Simulation summary

r²SCAN+rVV10 predicts that a surface O atom (bonded to Ga and In, and to Zr of the adsorbate; 0.5 Å below the adsorbate-free surface's top heavy atom) beside the adsorbed product of the step O-H* + O-Zr(C5H5)(NMe2)2* → (O)2Zr(C5H5)(NMe2)* + HNMe2 (earlier: ZrCp(NMe2)3 binds at O-H and loses NMe2 as HNMe2) on a-InGaZnO4 functionalized with OH at 6.9 groups/nm² (coverage = 0.86/nm2) (remark: one small patch, and a learned potential made the glass; the surface is metastable, as it has a lower form; the product may have lower forms) has an O–Ga bond length of 1.92 Å, an O–In bond length of 2.10 Å and an oxygen–zirconium bond distance to the adsorbate of 2.08 Å.